[BLYP] double perovskite Sr2InReO6: density of states within about 0.4 eV of the Fermi level = 0.343 states/eV per atom, spin polarisation near the Fermi level = 89.87 %, largest spin moment on one atom = 1.320 μB
[r2SCAN] La2RhAl4Ge2 (I4/mmm), (100) surface, 4.3 Å film: mean distance to the nearest neighbour = 2.651 Å, distance between the film's outermost nuclei = 2.981 Å, shortest distance between two atoms = 2.486 Å
[optB88-vdW] tetragonal InGaAl2P4 (I-4, no. 82), cadmium dopant on an aluminum site (Cd_Al) (site 2 of 2), 1/10 substitution (remark: doubtful: it includes the strain energy of another functional's geometry): substitution energy = 2.28 eV
[PBEsol] tetragonal Pd2AuAl (P4/mmm, no. 123), lithium dopant on a palladium site (Li_Pd), 1/16 substitution: substitution energy = 0.31 eV